DFT results

DFT-r2SCAN predicts that Na3NpO4 [Fmmm, orthorhombic] has a √⟨u_a²⟩ of O at 298 K of 0.089 angstrom, an rms displacement u_rms of O along [010] at T = 298 K of 0.094 angstrom and a 298 K rms displacement ⟨u_c²⟩^(1/2) of oxygen atoms of 0.090 angstrom.
DFT-r2SCAN predicts that Mg2RuH4 [Cmcm, orthorhombic] has a √⟨u_a²⟩ of H at 298 K of 0.156 angstrom, an rms displacement u_rms of H along [010] at T = 298 K of 0.152 angstrom and a 298 K rms displacement ⟨u_c²⟩^(1/2) of hydrogen atoms of 0.187 angstrom.
DFT-r2SCAN gives Ba2VS3F2 [Pnma, orthorhombic] a √⟨u_a²⟩ of S at 298 K of 0.112 angstrom, an rms displacement u_rms of S along [010] at T = 298 K of 0.111 angstrom, a 298 K rms displacement ⟨u_c²⟩^(1/2) of sulfur atoms of 0.127 angstrom, a √⟨u_a²⟩ of F at 298 K of 0.112 angstrom, an rms displacement u_rms of F along [010] at T = 298 K of 0.116 angstrom and a 298 K rms displacement ⟨u_c²⟩^(1/2) of fluorine atoms of 0.116 angstrom.
DFT-r2SCAN gives Cs3AlO3 [P2_1/c, monoclinic] a √⟨u_a²⟩ of O at 298 K of 0.135 angstrom, an rms displacement u_rms of O along [010] at T = 298 K of 0.179 angstrom and a 298 K rms displacement ⟨u_c²⟩^(1/2) of oxygen atoms of 0.134 angstrom.
DFT-r2SCAN gives HfCuGe2 [P4/nmm, tetragonal] a 298 K rms displacement ⟨u_c²⟩^(1/2) of hafnium atoms of 0.064 angstrom, a 298 K rms displacement ⟨u_⊥c²⟩^(1/2) of hafnium atoms of 0.064 angstrom, a 298 K rms displacement ⟨u_c²⟩^(1/2) of copper atoms of 0.085 angstrom, a 298 K rms displacement ⟨u_⊥c²⟩^(1/2) of copper atoms of 0.081 angstrom, a 298 K rms displacement ⟨u_c²⟩^(1/2) of germanium atoms of 0.081 angstrom and a 298 K rms displacement ⟨u_⊥c²⟩^(1/2) of germanium atoms of 0.070 angstrom.
r²SCAN+U predicts that lithium manganese arsenate [Pnma, orthorhombic] has a √⟨u_a²⟩ of Li at 298 K of 0.177 angstrom, an rms displacement u_rms of Li along [010] at T = 298 K of 0.141 angstrom, a 298 K rms displacement ⟨u_c²⟩^(1/2) of lithium atoms of 0.128 angstrom, a √⟨u_a²⟩ of Mn at 298 K of 0.081 angstrom, an rms displacement u_rms of Mn along [010] at T = 298 K of 0.084 angstrom and a 298 K rms displacement ⟨u_c²⟩^(1/2) of manganese atoms of 0.089 angstrom.
r²SCAN+rVV10 gives Hg3AsS4Cl [P63mc] a 298 K rms displacement ⟨u_c²⟩^(1/2) of chlorine atoms of 0.134 angstrom and a 298 K rms displacement ⟨u_⊥c²⟩^(1/2) of chlorine atoms of 0.158 angstrom.
DFT-r2SCAN gives NdScGe [I4/mmm] a 298 K rms displacement ⟨u_c²⟩^(1/2) of neodymium atoms of 0.077 angstrom, a 298 K rms displacement ⟨u_⊥c²⟩^(1/2) of neodymium atoms of 0.085 angstrom, a 298 K rms displacement ⟨u_c²⟩^(1/2) of scandium atoms of 0.102 angstrom, a 298 K rms displacement ⟨u_⊥c²⟩^(1/2) of scandium atoms of 0.089 angstrom, a 298 K rms displacement ⟨u_c²⟩^(1/2) of germanium atoms of 0.082 angstrom and a 298 K rms displacement ⟨u_⊥c²⟩^(1/2) of germanium atoms of 0.084 angstrom.
DFT-r2SCAN gives Ba4La2RuSbO12 [C2/m] a √⟨u_a²⟩ of Ru at 298 K of 0.059 angstrom, an rms displacement u_rms of Ru along [010] at T = 298 K of 0.060 angstrom, a 298 K rms displacement ⟨u_c²⟩^(1/2) of ruthenium atoms of 0.058 angstrom, a √⟨u_a²⟩ of Sb at 298 K of 0.058 angstrom, an rms displacement u_rms of Sb along [010] at T = 298 K of 0.057 angstrom and a 298 K rms displacement ⟨u_c²⟩^(1/2) of antimony atoms of 0.058 angstrom.
r²SCAN+rVV10 predicts that BaSeF [C2/m, monoclinic] has a √⟨u_a²⟩ of F at 298 K of 0.117 angstrom, an rms displacement u_rms of F along [010] at T = 298 K of 0.116 angstrom and a 298 K rms displacement ⟨u_c²⟩^(1/2) of fluorine atoms of 0.127 angstrom.
r²SCAN+rVV10 predicts that Mg2HgTe3 [Cc, monoclinic] has a √⟨u_a²⟩ of Mg at 298 K of 0.150 angstrom, an rms displacement u_rms of Mg along [010] at T = 298 K of 0.150 angstrom, a 298 K rms displacement ⟨u_c²⟩^(1/2) of magnesium atoms of 0.154 angstrom, a √⟨u_a²⟩ of Hg at 298 K of 0.186 angstrom, an rms displacement u_rms of Hg along [010] at T = 298 K of 0.186 angstrom and a 298 K rms displacement ⟨u_c²⟩^(1/2) of mercury atoms of 0.190 angstrom.
DFT-r2SCAN predicts that Er2Rh3Si [R-3m, rhombohedral] has a 298 K rms displacement ⟨u_c²⟩^(1/2) of erbium atoms of 0.082 angstrom, a 298 K rms displacement ⟨u_⊥c²⟩^(1/2) of erbium atoms of 0.088 angstrom, a 298 K rms displacement ⟨u_c²⟩^(1/2) of rhodium atoms of 0.081 angstrom, a 298 K rms displacement ⟨u_⊥c²⟩^(1/2) of rhodium atoms of 0.076 angstrom, a 298 K rms displacement ⟨u_c²⟩^(1/2) of silicon atoms of 0.071 angstrom and a 298 K rms displacement ⟨u_⊥c²⟩^(1/2) of silicon atoms of 0.083 angstrom.
r²SCAN+rVV10 predicts that Mg2In2Te5 [P-3m1, trigonal] has a 298 K rms displacement ⟨u_c²⟩^(1/2) of magnesium atoms of 0.153 angstrom, a 298 K rms displacement ⟨u_⊥c²⟩^(1/2) of magnesium atoms of 0.157 angstrom, a 298 K rms displacement ⟨u_c²⟩^(1/2) of indium atoms of 0.142 angstrom, a 298 K rms displacement ⟨u_⊥c²⟩^(1/2) of indium atoms of 0.135 angstrom, a 298 K rms displacement ⟨u_c²⟩^(1/2) of tellurium atoms of 0.132 angstrom and a 298 K rms displacement ⟨u_⊥c²⟩^(1/2) of tellurium atoms of 0.135 angstrom.
DFT-r2SCAN predicts that Ba2PdH4 [Pnma, orthorhombic] has a √⟨u_a²⟩ of Ba at 298 K of 0.108 angstrom, an rms displacement u_rms of Ba along [010] at T = 298 K of 0.108 angstrom, a 298 K rms displacement ⟨u_c²⟩^(1/2) of barium atoms of 0.108 angstrom, a √⟨u_a²⟩ of Pd at 298 K of 0.113 angstrom, an rms displacement u_rms of Pd along [010] at T = 298 K of 0.111 angstrom and a 298 K rms displacement ⟨u_c²⟩^(1/2) of palladium atoms of 0.113 angstrom.
DFT-r2SCAN gives Cu2TiS3 [C2/m] a √⟨u_a²⟩ of S at 298 K of 0.092 angstrom, an rms displacement u_rms of S along [010] at T = 298 K of 0.091 angstrom and a 298 K rms displacement ⟨u_c²⟩^(1/2) of sulfur atoms of 0.091 angstrom.
r²SCAN+rVV10 predicts that La4N2Te3 [Pnma] has a √⟨u_a²⟩ of La at 298 K of 0.091 angstrom, an rms displacement u_rms of La along [010] at T = 298 K of 0.091 angstrom, a 298 K rms displacement ⟨u_c²⟩^(1/2) of lanthanum atoms of 0.090 angstrom, a √⟨u_a²⟩ of N at 298 K of 0.099 angstrom, an rms displacement u_rms of N along [010] at T = 298 K of 0.088 angstrom and a 298 K rms displacement ⟨u_c²⟩^(1/2) of nitrogen atoms of 0.099 angstrom.
DFT-r2SCAN predicts that BiTiSbO6 [P-31c, trigonal] has a 298 K rms displacement ⟨u_c²⟩^(1/2) of oxygen atoms of 0.089 angstrom and a 298 K rms displacement ⟨u_⊥c²⟩^(1/2) of oxygen atoms of 0.083 angstrom.
r²SCAN+rVV10 gives CsAgBr2 [P4/nmm] a 298 K rms displacement ⟨u_c²⟩^(1/2) of cesium atoms of 0.165 angstrom, a 298 K rms displacement ⟨u_⊥c²⟩^(1/2) of cesium atoms of 0.200 angstrom, a 298 K rms displacement ⟨u_c²⟩^(1/2) of silver atoms of 0.166 angstrom, a 298 K rms displacement ⟨u_⊥c²⟩^(1/2) of silver atoms of 0.206 angstrom, a 298 K rms displacement ⟨u_c²⟩^(1/2) of bromine atoms of 0.193 angstrom and a 298 K rms displacement ⟨u_⊥c²⟩^(1/2) of bromine atoms of 0.206 angstrom.
r²SCAN+U predicts that iron dititanate [Cmcm, orthorhombic] has a √⟨u_a²⟩ of O at 298 K of 0.093 angstrom, an rms displacement u_rms of O along [010] at T = 298 K of 0.077 angstrom and a 298 K rms displacement ⟨u_c²⟩^(1/2) of oxygen atoms of 0.077 angstrom.
DFT-r2SCAN gives terbium oxychloride [P4/nmm, tetragonal] a 298 K rms displacement ⟨u_c²⟩^(1/2) of terbium atoms of 0.081 angstrom, a 298 K rms displacement ⟨u_⊥c²⟩^(1/2) of terbium atoms of 0.069 angstrom, a 298 K rms displacement ⟨u_c²⟩^(1/2) of oxygen atoms of 0.093 angstrom, a 298 K rms displacement ⟨u_⊥c²⟩^(1/2) of oxygen atoms of 0.070 angstrom, a 298 K rms displacement ⟨u_c²⟩^(1/2) of chlorine atoms of 0.098 angstrom and a 298 K rms displacement ⟨u_⊥c²⟩^(1/2) of chlorine atoms of 0.113 angstrom.
DFT-r2SCAN gives GaCrS3 [C2/c, monoclinic] a √⟨u_a²⟩ of S at 298 K of 0.098 angstrom, an rms displacement u_rms of S along [010] at T = 298 K of 0.087 angstrom and a 298 K rms displacement ⟨u_c²⟩^(1/2) of sulfur atoms of 0.081 angstrom.
DFT-r2SCAN gives CaNi2Si [P6_3/mmc, hexagonal] a 298 K rms displacement ⟨u_c²⟩^(1/2) of calcium atoms of 0.091 angstrom, a 298 K rms displacement ⟨u_⊥c²⟩^(1/2) of calcium atoms of 0.107 angstrom, a 298 K rms displacement ⟨u_c²⟩^(1/2) of nickel atoms of 0.099 angstrom, a 298 K rms displacement ⟨u_⊥c²⟩^(1/2) of nickel atoms of 0.071 angstrom, a 298 K rms displacement ⟨u_c²⟩^(1/2) of silicon atoms of 0.111 angstrom and a 298 K rms displacement ⟨u_⊥c²⟩^(1/2) of silicon atoms of 0.070 angstrom.
r²SCAN+rVV10 predicts that MgCdTe2 [Pmn2_1, orthorhombic] has a √⟨u_a²⟩ of Mg at 298 K of 0.153 angstrom, an rms displacement u_rms of Mg along [010] at T = 298 K of 0.154 angstrom, a 298 K rms displacement ⟨u_c²⟩^(1/2) of magnesium atoms of 0.152 angstrom, a √⟨u_a²⟩ of Cd at 298 K of 0.162 angstrom, an rms displacement u_rms of Cd along [010] at T = 298 K of 0.166 angstrom and a 298 K rms displacement ⟨u_c²⟩^(1/2) of cadmium atoms of 0.163 angstrom.
DFT-r2SCAN predicts that ReGaSi [P4/nmm, tetragonal] has a 298 K rms displacement ⟨u_c²⟩^(1/2) of rhenium atoms of 0.046 angstrom, a 298 K rms displacement ⟨u_⊥c²⟩^(1/2) of rhenium atoms of 0.044 angstrom, a 298 K rms displacement ⟨u_c²⟩^(1/2) of gallium atoms of 0.059 angstrom, a 298 K rms displacement ⟨u_⊥c²⟩^(1/2) of gallium atoms of 0.068 angstrom, a 298 K rms displacement ⟨u_c²⟩^(1/2) of silicon atoms of 0.054 angstrom and a 298 K rms displacement ⟨u_⊥c²⟩^(1/2) of silicon atoms of 0.058 angstrom.
DFT-r2SCAN predicts that ThRh2Si2 [I4/mmm] has a 298 K rms displacement ⟨u_c²⟩^(1/2) of thorium atoms of 0.067 angstrom, a 298 K rms displacement ⟨u_⊥c²⟩^(1/2) of thorium atoms of 0.063 angstrom, a 298 K rms displacement ⟨u_c²⟩^(1/2) of rhodium atoms of 0.068 angstrom, a 298 K rms displacement ⟨u_⊥c²⟩^(1/2) of rhodium atoms of 0.058 angstrom, a 298 K rms displacement ⟨u_c²⟩^(1/2) of silicon atoms of 0.067 angstrom and a 298 K rms displacement ⟨u_⊥c²⟩^(1/2) of silicon atoms of 0.066 angstrom.
r²SCAN+rVV10 gives CuGeS3 [P2_1/m, monoclinic] a √⟨u_a²⟩ of Cu at 298 K of 0.104 angstrom, an rms displacement u_rms of Cu along [010] at T = 298 K of 0.104 angstrom, a 298 K rms displacement ⟨u_c²⟩^(1/2) of copper atoms of 0.167 angstrom, a √⟨u_a²⟩ of Ge at 298 K of 0.091 angstrom, an rms displacement u_rms of Ge along [010] at T = 298 K of 0.089 angstrom and a 298 K rms displacement ⟨u_c²⟩^(1/2) of germanium atoms of 0.136 angstrom.
DFT-r2SCAN gives lithium calcium germanate [I-42m, tetragonal] a 298 K rms displacement ⟨u_c²⟩^(1/2) of lithium atoms of 0.114 angstrom, a 298 K rms displacement ⟨u_⊥c²⟩^(1/2) of lithium atoms of 0.095 angstrom, a 298 K rms displacement ⟨u_c²⟩^(1/2) of calcium atoms of 0.106 angstrom, a 298 K rms displacement ⟨u_⊥c²⟩^(1/2) of calcium atoms of 0.080 angstrom, a 298 K rms displacement ⟨u_c²⟩^(1/2) of germanium atoms of 0.073 angstrom and a 298 K rms displacement ⟨u_⊥c²⟩^(1/2) of germanium atoms of 0.062 angstrom.
DFT-r2SCAN predicts that CdBeS2 [Pmc2_1, orthorhombic] has a √⟨u_a²⟩ of Cd at 298 K of 0.112 angstrom, an rms displacement u_rms of Cd along [010] at T = 298 K of 0.104 angstrom, a 298 K rms displacement ⟨u_c²⟩^(1/2) of cadmium atoms of 0.107 angstrom, a √⟨u_a²⟩ of Be at 298 K of 0.106 angstrom, an rms displacement u_rms of Be along [010] at T = 298 K of 0.098 angstrom and a 298 K rms displacement ⟨u_c²⟩^(1/2) of beryllium atoms of 0.097 angstrom.
r²SCAN+rVV10 gives Sr2MgBiSb [Cmc2_1, orthorhombic] a √⟨u_a²⟩ of Bi at 298 K of 0.097 angstrom, an rms displacement u_rms of Bi along [010] at T = 298 K of 0.111 angstrom, a 298 K rms displacement ⟨u_c²⟩^(1/2) of bismuth atoms of 0.107 angstrom, a √⟨u_a²⟩ of Sb at 298 K of 0.093 angstrom, an rms displacement u_rms of Sb along [010] at T = 298 K of 0.109 angstrom and a 298 K rms displacement ⟨u_c²⟩^(1/2) of antimony atoms of 0.148 angstrom.
r²SCAN+rVV10 gives Hg3ZrSe2Cl6 [P2_1/c, monoclinic] a √⟨u_a²⟩ of Se at 298 K of 0.150 angstrom, an rms displacement u_rms of Se along [010] at T = 298 K of 0.144 angstrom, a 298 K rms displacement ⟨u_c²⟩^(1/2) of selenium atoms of 0.145 angstrom, a √⟨u_a²⟩ of Cl at 298 K of 0.166 angstrom, an rms displacement u_rms of Cl along [010] at T = 298 K of 0.177 angstrom and a 298 K rms displacement ⟨u_c²⟩^(1/2) of chlorine atoms of 0.166 angstrom.
DFT-r2SCAN gives Cu2BeGeS4 [I-42m, tetragonal] a 298 K rms displacement ⟨u_c²⟩^(1/2) of sulfur atoms of 0.084 angstrom and a 298 K rms displacement ⟨u_⊥c²⟩^(1/2) of sulfur atoms of 0.085 angstrom.
DFT-r2SCAN gives SrGeOS [Pbcm, orthorhombic] a √⟨u_a²⟩ of Sr at 298 K of 0.111 angstrom, an rms displacement u_rms of Sr along [010] at T = 298 K of 0.108 angstrom, a 298 K rms displacement ⟨u_c²⟩^(1/2) of strontium atoms of 0.084 angstrom, a √⟨u_a²⟩ of Ge at 298 K of 0.101 angstrom, an rms displacement u_rms of Ge along [010] at T = 298 K of 0.101 angstrom and a 298 K rms displacement ⟨u_c²⟩^(1/2) of germanium atoms of 0.089 angstrom.